* Rb₅Au₃O₂ [Pbam], (100) facet, d_slab = 7.3 Å: HISS EA 1.58 eV
* BaPdZnSb2 [P4/nmm]: DFT (PBEsol) length of lattice vector a 4.764 angstrom, cell parameter along the c axis 10.74 angstrom, ρ 7.527 g cm⁻³, mean NN distance 2.884 angstrom, shortest nearest-neighbor distance 2.681 angstrom
* Ta₂WVS₈ [P6̄m2], Bi_S (site 4 of 4), 1 out of 24: HSE06+D3(BJ) DOS near E_F (about ±0.4 eV) 0.251 states/eV per atom, spin polarization near the Fermi level -2.06 %, maximum site-projected spin moment 1.081 μB
* In5Ga2Sb7 [F222], Cd substituting for In (site 2 of 3), 10% Cd: DFT (PBEsol) (remark: doubtful: the cells may differ in a second way, such as a distortion that only some of them made, so their differences needn't come from the stated change) DOS near E_F (about ±0.4 eV) 0.426 states/eV per atom